Simulation summary

According to HSE06, ruthenium incorporated on the gallium sublattice in GaAlSb2 (P-4m2, #115) (alloy with ordered site occupancies) (remark: spin-orbit coupling matters here, and is left out; less sure for a partly filled d or f shell) has a charge-state transition level (+/0) referenced to the VBM of 0.40 eV, a charge-state transition level (+/0) under the CBM of 0.69 eV, a charge-state transition level (0/-) referenced to the VBM of 0.73 eV and a charge-state transition level (0/-) under the CBM of 0.36 eV. At the DD-PBE0 on HSE06 geometries level, cadmium incorporated on the silicon sublattice in zinc blende SiGe (an ordered alloy, charge -1, spin 1/2, about Cs symmetry, nucleus: Ge with 4 Si at 2.39 to 2.40 Å, 3.79 Å from the atom with the most spin) (remark: sensitive to the k-mesh) shows a spin-up minus spin-down electron count in the atom's Voronoi cell of 0.028 electrons. At the r²SCAN level, a pair made of boron incorporated on the aluminum sublattice and interstitial nitrogen in aluminum nitride (AlN) (charge +1, Cs symmetry, local vibrational mode: the 2nd highest of 2, mostly of atoms other than the defect's N and B, in a phonon gap) (remark: its lab check passed, but had no case like this; the ground state's spin is unsure) shows a Δω_harm (¹¹B→¹⁰B at defect B) of 1.0 cm⁻¹. At the r²SCAN level, an O atom (bonded to 1 In, 1 Ga and 2 Zn; 3.31 Å from the defect) at an O vacancy holding two H (charge +2; as one H on metal and a hydroxyl; the missing O was bonded to 4 Zn; nearest metals Zn at 1.8 Å, Zn at 2.1 Å, Zn at 2.7 Å, Zn at 2.9 Å and Ga at 3.5 Å) in amorphous In-Ga-Zn oxide (In:Ga:Zn = 1:3:6) (remark: not checked against measurements; a learned potential made the glass; without the cell's charged background, about 0.2 eV higher per unit of positive charge; with the core hole its sign may differ) shows an O 1s BE shift (initial state only) vs. mean O BE of the defect-free film of 0.37 eV and an initial-state O 1s core-level binding energy shift relative to the same atom in the defect-free structure of 0.07 eV. At the r2SCAN on r2SCAN+rVV10 geometries level, reacted MoO2Cl2 (inserted into a surface Ge-Ge bond) on H-terminated Ge(100)-(2×1) (one H per dimer atom) (adsorbate coverage of 0.78 per nm²) (remark: other products may be lower) shows a change in vacuum level on adsorption (after minus before) of 0.73 eV. According to RPBE at r2SCAN's lattice, Si on In's site next to Zn on In's site in bixbyite In2O3 (Ia-3) (charge 0, C1 symmetry, local vibrational mode: the 2nd highest of 4 found about its light atoms, mainly a stretch of O-Si) (remark: its lab check passed, but had no case like this; the structure may be metastable in r2SCAN) has a harmonic vibrational wavenumber of 742 cm⁻¹. At the rev-vdW-DF2 level, the band of the rock of CH3 bonded to three Mo (the higher in wavenumber of 2 such; one mode per cell) at the reacting site before the step Me* + H* → CH4 (earlier: CH4 dissociates at a bond to H) on bare (110)-oriented Mo (1.1 nm² surface cell) (remark: such values missed their lab check in r2SCAN+rVV10) shows an ω_harm of 571 cm⁻¹. At the ωB97M-V/SMD//B3LYP-D4 level, TS1 (Si(OH)2F-OSiH3 + H3PO4, Si–O cleavage, SiO2 cluster model, aq.) (1 further explicit water, etchant at 1 mol/L, associative path; at this point: Si-O forms) shows a WBI of the Si–O bond to the leaving group of 0.71, an IAO net charge q(Si) of the central atom of 1.95 e, a partial charge on the leaving oxygen from intrinsic atomic orbital analysis of -1.02 e and a Wiberg bond order of the Si–O bond being formed of 0.28. According to rev-vdW-DF2, CHCN* → CH* + CN* on the Ni/Si-terminated NiSi(010) surface (b < a < c) (remark: this method missed its lab check) has a transition-state energy relative to the adsorbed reactant of 1.00 eV. According to harmonic transition-state theory on rev-vdW-DF2, the reaction Cu(iPr-amd)* → Cu(CH3CH(CH2)NC(CH3)NCH(CH3)CH3)* + H* on Al-terminated θ-CuAl2(001) precovered with 5.5 C2H5 per nm² (1.83 nm² cell, iPr-amd: N,N'-diisopropylacetamidinate) (remark: this method missed its lab check on clean surfaces' barriers; the surface itself rearranges; the layer rearranges into a higher form than its reference, and a lower one may exist; an adsorbed state may be short-lived; may be too fast, as any rise to the separated fragments isn't counted) has a log10 of the forward rate constant in s⁻¹ at 200 °C of -6.6, a log10 of the forward rate constant in s⁻¹ at 300 °C of -3.2 and a log10 of the forward rate constant in s⁻¹ at 400 °C of -0.9. According to RPBE//rev-vdW-DF2, H elimination from adsorbed SiH4 to adsorbed SiH3 on Si-terminated PtSi(011) (lattice axes b < a < c) carrying 5.7 F/nm² (supercell area of 1.58 nm²) (remark: the layer has a lower arrangement that the search missed; the surface itself rearranges; counts from the reactant's rearranged layer; it binds differently on the clean surface) has a TS energy shift, covered minus clean surface, gas-referenced of 0.34 eV. At the binary-encounter-Bethe (BEB) theory on G0W0 levels//ωB97X-D3(BJ) level, gaseous SnH3(iPr) (name: trihydrido(isopropyl)tin) (remark: this method missed its lab check) shows a maximum total EI cross section of 14.4 Å². At the RPBE level, a single Cu adatom on Rh(111) with a quarter monolayer of O (remark: not checked against measurements; the added element's arrangement is assumed) shows a hopping diffusion barrier E_hop along the lowest-barrier direction of 0.414 eV. According to DD-PBE0 on HSE06 geometries, a pair made of niobium incorporated on the hafnium sublattice and interstitial oxygen in m-hafnium oxide (charge -2, spin 1/2, about C1 symmetry, nucleus: O with 2 Hf at 2.02 to 2.10 Å and 1 Nb at 2.05 Å, 2.05 Å from the atom with the most spin) has an a_iso(¹⁷O) of 2.85 MHz, a ¹⁷O anisotropic hfi parameter (A∥ − a)/2 of -4.51 MHz, a quadrupolar coupling constant χ of oxygen-17 of -1.83 MHz and a spin-up minus spin-down electron count in the atom's Voronoi cell of 0.039 electrons. At the HISS level, near-interface P vacancy in a pseudomorphic In0.5Ga0.5As/InP(001) heterostructure (in InP, 8.2 Å from interface 1, bonded to 4 In atoms) (remark: one site in one model; the same calculation in HSE06 missed its lab check) shows a spacing of the (q/q−1) and (q+1/q) charge transition levels, U_eff = ε(q/q−1) − ε(q+1/q), at q = 0 of -0.17 eV. At the HSE06 level, selenium incorporated on the oxygen sublattice in monoclinic gallium oxide (at the O site with 4 Ga neighbors (average distance 2.01 Å), spin moment 0 μB in the +6 charge state and 1 μB in the +5 charge state) (remark: it has rearranged away from the named sites; one charge is never the lowest (negative U); an unsure charge correction) shows a charge-state transition level (6+/5+) referenced to the VBM of 1.32 eV and a charge-state transition level (6+/5+) under the CBM of 2.89 eV.